First-principles data

At the HISS level, the nitrogen–oxygen-vacancy complex in the vicinity of the Ge(001)–GeO2 interface (d_int = 0.4 Å (in a-GeO2, from interface #1)) (remark: one site in one model; not checked against measurements) shows a passivation reaction energy (negative if exothermic) exchanging atoms with N2 molecules (Fermi level at mid-gap of Ge) of 0.57 eV and a passivation reaction energy (negative if exothermic) from NH3, releasing 3/2 H2 (Fermi level at mid-gap of Ge) of 1.79 eV.
At the DFT-r2SCAN level, an O vacancy with added N near the interface of amorphous Al2O3 on amorphous InGaZnO4 (2.0 Å into the amorphous Al2O3 from interface 1) (remark: one site in one model; a lower state of another sort isn't counted; a lower structure may be missing; the defect moves or rebonds away from this site; includes a wider rearrangement of the stack; an unsure charge correction; not checked against measurements) shows a passivation reaction energy (negative if exothermic) exchanging atoms with N2 molecules (Fermi level at mid-gap of amorphous InGaZnO4) of 1.26 eV and a passivation reaction energy (negative if exothermic) from NH3, releasing 3/2 H2 (Fermi level at mid-gap of amorphous InGaZnO4) of 2.25 eV.
According to DFT-r2SCAN, a near-interface V_O plus N for Al2O3 on As-terminated GaAs(001) (1.8 Å into the amorphous Al2O3 from interface 1, the upper (001) face of GaAs terminated in arsenic, against Al2O3) (remark: one site in one model; not checked against measurements) has a passivation reaction energy (negative if exothermic) exchanging atoms with N2 molecules (Fermi level at mid-gap of GaAs) of -3.91 eV and a passivation reaction energy (negative if exothermic) from NH3, releasing 3/2 H2 (Fermi level at mid-gap of GaAs) of -2.92 eV.
According to DFT-r2SCAN, O vacancy with added N near the amorphous HfO2/amorphous InGa3Zn2O8 interface (d_int = 1.0 Å (in a-HfO2, from interface #1)) (remark: one site in one model; includes a wider rearrangement of the stack; a lower structure may be missing; the defect moves or rebonds away from this site; not checked against measurements) has a passivation reaction energy (negative if exothermic) exchanging atoms with N2 molecules (Fermi level at mid-gap of amorphous InGa3Zn2O8) of 0.55 eV and a passivation reaction energy (negative if exothermic) from NH3, releasing 3/2 H2 (Fermi level at mid-gap of amorphous InGa3Zn2O8) of 1.54 eV.